{"compound": "HfTa2N", "space_group": "P4/nmm", "system": "dilute Cd solute", "method": "r²SCAN", "heat of solution of Cd [eV]": 1.16, "heat of solution of Cd at saturation [eV]": 1.16, "change of volume by one atom of Cd [Å³]": 0.2}